Simulation summary

Task: estimate the HISS+SOC result for a (001)-oriented marcasite-type PtBi2 surface (d_slab = 10.4 Å).
Answer: calculated band gap Eg 0.00 eV
In experiments on bulk PtBi2 (phase not stated), the band gap is 0 eV (a metal, no gap).

Task: estimate the SOGGA result for a neutral Cd vacancy (next to 2 S and 2 Te) in Cd2Hg2STe3 [Pmm2] (32-atom cell, from the pure elements) (remark: doubtful: it includes the strain energy of another functional's geometry).
Answer: ΔEf 2.54 eV